Computed values

[DFT (r2SCAN)] PbO in Imm2, (001) plane strained biaxially by +0.8%: longest distance from Pb to its first shell of neighbours = 2.684 Å, strain normal to the (001) plane = -1.209 %